Simulation summary

Within GGA-PBEsol, NbW4Mo(010) (Amm2, No. 38) (9.5 Å film) (remark: doubtful: the cells may differ in a second way, such as a distortion that only some of them made, so their differences needn't come from the stated change) is found to have a DOS near E_F (about ±0.2 eV) of 0.820 states/eV per atom.
magnesium orthovanadate (Cmce, No. 64) was studied in evGW0@r2SCAN, where its theoretical width of the largest electronic gap close to E_F equals 6.601 eV and its theoretical energy separation between the highest filled and lowest empty states equals 6.601 eV. Experimentally, it has an optical gap of 3.85 eV (fundamental absorption boundary, optical absorption).
Se_P (site 3 of 3) in Al7N4P3 (Cm, No. 8) (1 in 6) was studied in LDA (remark: doubtful: it includes the strain energy of another functional's geometry), where its substitution energy equals 0.38 eV.
Within HISS+SOC, Na2TlAs(010) (P21/m, No. 11) (6.8 Å film) is found to have a theoretical minimum vertical band gap of 1.201 eV.
A (100)-oriented slab of ferric oxide (about 10 Å thick, with Al for the outermost Fe) was studied in r²SCAN, where its theoretical E_gap equals 0.23 eV.
Within optPBE-vdW, V_Ca^× in CaY2AlO (P4/mmm, No. 123) (30-atom cell) is found to have a DOS near E_F (about ±0.4 eV) of 0.402 states/eV per atom.
Mg2Rh3Ge2(10-11) (R-3m, No. 166) (7.2 Å film) was studied in GGA-PBEsol, where its electron work function equals 4.33 eV.
Within HSE12s, a neutral Ti-on-Ir antisite in HfTiIr4Zn2 (P4/mmm) (32-atom cell) is found to have a DOS near E_F (about ±0.4 eV) of 0.147 states/eV per atom.
Pd_Pt^× in Ca2PtPd3Al4 (P-4m2, No. 115) (40-atom cell, from the pure elements) was studied in r²SCAN, where its E_form equals 0.63 eV.
Mg2ZnSn5O8 (Pmm2, No. 25) was studied in HSE (remark: doubtful: it includes the strain energy of another functional's geometry), where its mixing energy relative to Mg3Sn5O8 and Zn3Sn5O8 in the P4mm structure equals 1.890 meV atom⁻¹.
Within GGA-PBEsol, Ca3Mg2Ga4(110) (C2/m, No. 12) (12.4 Å film) is found to have a surface energy of 0.90 J m-2.
Ra2GeO4(001) (I4/mmm, No. 139) (13.3 Å film) was studied in r2SCAN+D3(BJ), where its ionization energy equals 2.81 eV.
KOsOBr4 (C2/m, No. 12) was studied in vdW-DF-cx, where its DOS near E_F (about ±0.2 eV) equals 0.922 states/eV per atom and its largest single-site spin moment (m_max) equals 0.002 Bohr magnetons.
In4GaAs4Sb(010) (Imm2, No. 44) (8.6 Å film) was studied in SevenNet-l3i5 (machine-learned potential), where its surface energy equals 0.39 J m-2.
Hf_In in wurtzite indium nitride (1 in 18) was studied in PET-OMat-S (machine-learned potential), where its substitution energy equals -3.67 eV.
La_Hf in Hf2Ge (I4/mcm, No. 140) (1 in 16) was studied in GGA-PBEsol, where its substitution energy equals 1.62 eV.
Within LDA, the (010) surface of Sc3NiZn2 (Cmmm) (13.7 Å film) (remark: doubtful: it includes the strain energy of another functional's geometry) is found to have a surface energy of 1.58 J m-2.
The (001) surface of Ba2CaS3 (Immm) (13.0 Å film) was studied in GW (G0W0 from r2SCAN), where its theoretical minimum vertical band gap equals 3.915 eV.
WMo2Ga (P42/mmc) was studied in GGA-PBEsol, where its elastic stiffness coefficient c33 equals 504.0 GPa, its elastic stiffness coefficient c44 equals 110.0 GPa, its highest Γ-point phonon frequency of the simulation cell equals 295.4 1/cm, its polycrystalline Poisson's ratio ν (Hill average) equals 0.279, its longitudinal wave speed c_L in a polycrystal equals 5.932 km/s and its polycrystalline shear wave velocity equals 3.283 km/s.
Within GGA-PBEsol, VFe2Sn2Pb (Cmmm, No. 65) is found to have a V/N of 18.4 Å³/atom.
MgZn2N2(11-20) (P-3m1, No. 164) (8.3 Å film) was studied in r2SCAN+D3(BJ), where its EA equals 4.40 eV.
Hf_Sn^× in HfSnPtS6 (P3m1, No. 156) (36-atom cell, from the pure elements) was studied in LDA (remark: doubtful: it includes the strain energy of another functional's geometry), where its E_form equals -3.07 eV.
YPdGe2 (P21/m) was studied in GGA-PBEsol (remark: doubtful: it relaxed to a cell whose proportions differ from the given one's by over 8%), where its E_form equals -0.79 eV/atom.
Within HSE, the (110) surface of SrSn4 (Cmcm) (18.3 Å film) (remark: doubtful: it includes the strain energy of another functional's geometry) is found to have a surface energy of 0.47 J m-2.